Calculated properties

## tetragonal Mn2WVTa4 in No. 123, biaxial ε∥ = +3%, (001) plane
AM05 results
density of states within about 0.2 eV of the Fermi level: 0.775 states/eV per atom

## rhombohedral Ag2BaSi in No. 160
HSE06 hybrid DFT results
density of states within about 0.2 eV of the Fermi level: 0.456 states/eV per atom
mean Fermi velocity: 4.309 10⁵ m/s

## orthorhombic Pt3Se in No. 63
DFT (PBEsol) results
density of states within about 0.2 eV of the Fermi level: 0.718 states/eV per atom

## trigonal NiCo2Nb3Si3 in No. 156
DFT-LDA results
density of states within about 0.2 eV of the Fermi level: 0.450 states/eV per atom

## tetragonal AgTiGe2 in No. 129, in the HfAgGe2 lattice
BEEF-vdW results
density of states within about 0.2 eV of the Fermi level: 0.573 states/eV per atom

## tetragonal Al4NiSc2Ge2 in No. 139
WC results
density of states within about 0.2 eV of the Fermi level: 0.355 states/eV per atom

## tetragonal PbZr2 in No. 140
DFT (PBEsol) results
density of states within about 0.2 eV of the Fermi level: 0.543 states/eV per atom

## tetragonal Ni2AuCuCo in No. 99, biaxial ε∥ = -1.6%, (001) plane
r2SCAN meta-GGA results
density of states within about 0.2 eV of the Fermi level: 0.878 states/eV per atom
spin polarisation near the Fermi level: -63.02 %
largest spin moment on one atom: 2.085 μB
energy relative to the unstrained cell: 1.822 meV/atom
mean in-plane stress, positive in tension: -1.441 GPa

## hexagonal GaTe, 4 GPa
rev-vdW-DF2 results
density of states within about 0.2 eV of the Fermi level: 0.037 states/eV per atom

## orthorhombic In3Se in No. 44, in the In3Te lattice
r2SCAN meta-GGA results
density of states within about 0.2 eV of the Fermi level: 0.326 states/eV per atom
mean Fermi velocity: 8.702 10⁵ m/s

## cubic Ni7Re in No. 225
DFT-LDA results
density of states within about 0.2 eV of the Fermi level: 1.667 states/eV per atom
spin polarisation near the Fermi level: -10.89 %
largest spin moment on one atom: 0.263 μB

## tetragonal Pd2Ge in No. 129, biaxial ε∥ = +2.4%, (001) plane
r2SCAN meta-GGA results
density of states within about 0.2 eV of the Fermi level: 0.200 states/eV per atom
energy relative to the unstrained cell: 11.83 meV/atom
mean in-plane stress, positive in tension: 4.865 GPa

## orthorhombic Nb2CaKO6 in No. 65, +3% [010]/[001] shear strain
BEEF-vdW results
density of states within about 0.2 eV of the Fermi level: 0.189 states/eV per atom

## rhombohedral AuRu3Y2 in No. 166, in the Y2Ru3Cu lattice
DFT (PBEsol) results
density of states within about 0.2 eV of the Fermi level: 1.036 states/eV per atom

## orthorhombic Ge5SiC4 in No. 44
r2SCAN meta-GGA results
density of states within about 0.2 eV of the Fermi level: 0.221 states/eV per atom

## orthorhombic Mo5Al in No. 65
HSE06 hybrid DFT results
density of states within about 0.2 eV of the Fermi level: 0.656 states/eV per atom

## tetragonal InGaCs2I6 in No. 123, in the Cs2LuInI6 lattice
vdW-DF-cx results
density of states within about 0.2 eV of the Fermi level: 0.265 states/eV per atom

## CrAu3 in Pm-3m, +1% biaxial strain in the (001) plane
r2SCAN meta-GGA results
density of states within about 0.2 eV of the Fermi level: 0.335 states/eV per atom
mean Fermi velocity: 6.762 10⁵ m/s
spin polarisation near the Fermi level: -14.79 %
largest spin moment on one atom: 4.074 μB
orbital moment of the most magnetic element: -0.025 μB
energy relative to the unstrained cell: 1.179 meV/atom

## InSnTe2 in P4/mmm
DFT-LDA results
density of states within about 0.2 eV of the Fermi level: 0.441 states/eV per atom
mean Fermi velocity: 5.730 10⁵ m/s

## Ti4InGaC2 in R-3m
r2SCAN meta-GGA results
density of states within about 0.2 eV of the Fermi level: 0.320 states/eV per atom

## hexagonal Sn2Ag6Cu in No. 189
AM05 results
remark: doubtful: the k-mesh, or the interpolation on it, may be too coarse
density of states within about 0.2 eV of the Fermi level: 0.240 states/eV per atom

## hexagonal Au5Pt in No. 189
revTPSS results
density of states within about 0.2 eV of the Fermi level: 0.333 states/eV per atom

## purple plague (Al2Au), biaxial ε∥ = +2%, (111) plane
SCAN results
density of states within about 0.2 eV of the Fermi level: 0.298 states/eV per atom
mean Fermi velocity: 10.92 10⁵ m/s
energy relative to the unstrained cell: 9.259 meV/atom
mean in-plane stress, positive in tension: 4.410 GPa

## cubic GaMn3 in No. 225, biaxial ε∥ = +1%, (111) plane
DFT-LDA results
density of states within about 0.2 eV of the Fermi level: 1.148 states/eV per atom
mean Fermi velocity: 1.632 10⁵ m/s
spin polarisation near the Fermi level: 82.46 %
largest spin moment on one atom: 1.970 μB
magnetocrystalline anisotropy (positive for an easy axis): -0.002 meV/atom
magnetocrystalline anisotropy per volume (positive for an easy axis): -0.025 MJ/m³
lab value: unstrained GaMn3 (D0_22, I4/mmm): ordered moment 3.29 μB (for Mn, 2b site, total magnitude, tilted 21 deg from c-axis, neutron diffraction), magnetic anisotropy constant 1 MJ/m³ (298 K)